Calculations on Ba₂LaVO₆ in C2/m, #12 with DFT-HSE06 yield a calculated Eg of 2.92 eV.

Calculations on Bi₃SbTe₆ in R3̄m, #166 with GFN1-xTB (tight binding) yield an average volume per atom of 30.1 Å^3/atom.

Calculations on Sn₃GeO₄ in P2₁, #4 (-1% biaxial strain in the (010) plane) with rev-vdW-DF2 yield a d_max from Ge to its first coordination shell of 1.971 Å and a strain along the (010) plane normal of 0.103 %.

Calculations on CrTiCN in R3m, #160 (-3% biaxial strain in the (0001) plane) with DFT-r2SCAN (remark: doubtful) yield a net magnetization of 0.56 μB/atom.

Calculations on B2 cesium chloride (+1.5% biaxial strain in the (001) plane, other dimensions held) with DFT-PBE yield a static k value of 11.4. Measurements on unstrained CsCl (Pm-3m) find a static permittivity of 6.95.

With WC, we obtain for B2 TaRu an average DOS within approximately ±0.2 eV of the Fermi level of 1.493 states/eV per atom and a Fermi-surface average of vF of 3.487 10⁵ m/s.

With DFT-PBEsol, we obtain for HfTaSi2 in P4/mmm a formation energy of -0.33 eV/atom.

Calculations on hexagonal divanadium nitride with DFT-PBEsol yield a crystal density of 6.296 g/cm3, an avg. NN distance rNN of 1.972 Å, an a-axis length of 4.853 Å, a c of 4.496 Å and an average nearest-neighbor distance at the 3-coordinate V site of 1.972 Å. Experimentally, it has a density of 5.99 g/cm³ and a = 4.917, c = 4.568 Å (β).

With DFT-PBE, we obtain for Mn₂₀Al₃B₆ in Fm3̄m, #225 a net magnetization of 0.67 μB/atom.

Calculations on CoNi2Cu in P2/m (-3.6% biaxial strain in the (010) plane, other dimensions held) with EAM (force field) yield an E_strained − E_unstrained of 40.81 meV per atom and an average of the two in-plane principal stresses (tension taken as positive) of -17.73 GPa.

Calculations on platinum monogermanide in F4̄3m, #216 (on the lattice of SnGe) with DFT-PBEsol yield an avg. NN distance rNN of 2.647 Å and an average nearest-neighbor distance at the 4-coordinate Pt site of 2.647 Å.

Calculations on In4PAs3 in Pmm2 (+2.4% biaxial strain in the (001) plane) with DFT-PBEsol yield an a-axis length of 4.373 Å, a lattice parameter b of 8.759 Å, a c of 5.857 Å, a crystal density of 5.292 g/cm3, an avg. NN distance rNN of 2.613 Å and a minimum distance from As to its nearest neighbors of 2.647 Å.

With r2SCAN+D3(BJ)-ATM, we obtain for K₃Ta₂NbSe₉ in P4/mmm, #123 an average volume per atom of 26.0 Å^3/atom.

Calculations on 6H-zinc sulphide (started as P63mc (form 2)) with r2SCAN+D3(BJ) yield an energy relative to the P63mc (form 1) phase of -0.23 meV per atom.

With DFT-PBEsol, we obtain for LaVGe₃ in P6₃/mmc, #194 an average DOS within approximately ±0.2 eV of the Fermi level of 0.493 states/eV per atom.

With PET-OMAD-S (machine-learned potential), we obtain for TiW in Pm3̄m, #221 (+1% biaxial strain in the (001) plane) an E_strained − E_unstrained of 1.106 meV per atom and an average of the two in-plane principal stresses (tension taken as positive) of 1.086 GPa.